Simulation summary

Formula & Case & Theory & Remark & Result \\
\hline
reaction [Co(H$_{2}$O)$_{6}$]²⁺ + CO$_{3}$²⁻ ⇌ [Co(CO$_{3}$)(H$_{2}$O)$_{4}$] + 2 H$_{2}$O in aqueous solution & ligand, in any protonation state: carbonate & PBE0-D3(BJ)/SMD//B3LYP-D4 with no outer waters & the same calculation in ωB97M-V/SMD missed its lab check; the method's mean absolute error on like measurements is 8.8 log units & decadic logarithm of the complexation constant at 25 °C 16.7 \\
single F adatom on the Co(0001) surface & - & RPBE & - & shortest distance to an Co atom at the transition state of the lowest-barrier hop 2.03 Å; Δz from the clean surface's topmost atom, at the saddle point of the hop with the lowest activation energy 1.64 Å; Bader charge at the transition state for the most favourable hop -0.69 e; abs(μ$_{spin}$) on the adatom (Hirshfeld, easiest-hop saddle) 0.10 μB \\
the gas-phase ligand exchange SiH2Cl2 + Zn(C2H5)2 → SiHCl2CH2CH3 + ZnH(C2H5) & - & ωB97X-D3(BJ) & - & d(Si–C) of the new bond in the first product 1.85 Å; Mayer bond order between the newly bonded Si and C atoms in the first product 1.10; first product's Hirshfeld charge on silicon 0.36 e; d(Zn–H) of the new bond in the second product 1.54 Å; Mayer bond order of the second product's new zinc–hydrogen bond 0.94; q(Zn) (Hirshfeld, second product) 0.41 e \\
O-atom loss on electron ionization of gaseous LaOCl (products: LaCl⁺ + O + 2 e⁻) & - & r2SCAN-D4//ωB97X-D3(BJ) & not checked against measurements & minimum energy thermochemically required for the reaction at 0 K 13.35 eV \\
first transition state in the aqueous cleavage of the Ga-O bond of Ga(OH)2(H2O)-OIn(OH)2(H2O) (a cluster model of an oxide of In, Ga, Zn or Sn, such as IGZO or ITO) by F⁻ & 3 further explicit waters, etchant at 1 mol/L, a path on which the metal first binds the new group; at this point: Ga-F forms & B3LYP-D4/C-PCM & - & Ga(central)–O(leaving) bond length 1.922 Å; magnitude of the unstable-mode frequency 83 cm^-1; Ga···F distance for the bond being formed 2.617 Å; angle θ between the incipient bond and the bond to the leaving group (LG) 79 degrees \\
Cl substituting for Ru at the Σ3 (112)[1-10] symmetric tilt grain boundary in CsCl-type RuAl & 2.29 solute atoms per nm² & r²SCAN & - & shortest chlorine-ruthenium distance 2.36 Å; shortest chlorine-aluminum distance 2.42 Å; Cl solute Bader net charge -0.86 e; increase in normal expansion over the pure, solute-free grain boundary 0.08 Å \\
freestanding 2H-phase WSe$_{2}$ monolayer with one Se atom replaced by N under 2% in-plane biaxial compression & - & r2SCAN+rVV10 & - & most stable charge state for E$_{F}$ at midgap -1 e \\
monoclinic (P21/c) Hf0.5Zr0.5O2 with Gd on 6.25% of the cation sites and compensating vacancies on 1.56% of the O sites & clamped to the polar phase's (001) plane at -1% biaxial strain, in its own lowest orientation, one quasi-random Hf15Zr15Gd2O63 cell & LDA & not checked against measurements & relative energy with respect to the ferroelectric Pca2_1 film -15.6 meV per formula unit \\